Calculated properties

r2SCAN with a full core hole run on amorphous InGaZnO4 with a low mass density of 5.24 g cm⁻³, O atom (neighbours Ga at 1.87 Å (which has 4 O), Ga at 1.91 Å (5 O), In at 2.14 Å (4 O); 3.65 Å from the defect) at an O vacancy (charge 0; the missing O was bonded to 2 In and 2 Zn; nearest metals In at 2.1 Å, In at 2.1 Å, Zn at 2.5 Å, Zn at 2.6 Å and Ga at 3.7 Å) (remark: such values missed their lab check; a learned potential made the glass; includes a lasting rearrangement of the glass) finished: shift of the onset of the O K-edge absorption (relative to the same atom without the defect) = 0.86 eV, shift of the centroid of the O K-edge absorption (relative to the same atom without the defect) = 0.49 eV